DFT results

Within r²SCAN, SrSc2Ir9 (R-3m) is found to have an electronic density of states N(E_F) with SO coupling of 0.96 per eV per atom. Within r²SCAN, Sr3AuSn3 (C2/m) is found to have an electronic density of states N(E_F) with SO coupling of 0.28 per eV per atom.